DFT results

Calculations on a shorted metal-ferroelectric-metal structure of Pca2_1 Hf0.5Zr0.5O2(001) with W(110) as top and bottom electrodes (8 cation planes thick, ordered alloy, bcc W strained to fit the film, abrupt single-domain model, polarization counted from cubic fluorite, with 1/2 O removed and 1/2 F added for each outermost cation at its top interface) with PBEsol on r2SCAN+rVV10 geometries (remark: not checked against measurements; such voltages were far off in lab checks, mostly with the wrong sign) yield a built-in potential at zero displacement field (top minus bottom electron barrier) of -0.15 V.
Calculations on sulfur-substituted Zn0.67Mg0.33O in the wurtzite structure at an anion-site concentration of 8.33% (stress-free, one quasi-random Zn32Mg16O44S4 cell) with r2SCAN+rVV10 (remark: not checked against measurements) yield an a of 3.282 Å and a unit-cell parameter c of 5.244 Å.
With TASK, we obtain for an O vacancy near the interface in Hf0.5Zr0.5O2/SiO2/Si(001) (0.1 Å into the amorphous SiO2 from interface 2, the first interface of SiO2 with Hf0.5Zr0.5O2, at a site bonded to 1 Hf + 1 Si + 1 Zr) (remark: one site in one model; not converged with the cell's size; the same calculation in HSE06 missed its lab check) an effective correlation energy U_eff at charge state +1 of 0.19 eV.
Calculations on the reaction cyclo[C(CHCH2)CHCHCHCH]* → cyclo[C(CHCH)CHCHCHCH]* + H* on Al/Ru-terminated RuAl(110) with harmonic transition-state theory on RPBE//rev-vdW-DF2 yield a log10 of the forward rate coefficient in s⁻¹ at 200 °C of 11.3, a log10 of the forward rate coefficient in s⁻¹ at 300 °C of 11.6, a log10 of the forward rate coefficient in s⁻¹ at 400 °C of 11.9 and a log10 of the site-normalized backward rate constant in s⁻¹ at unit coverages, 300 °C of 8.8.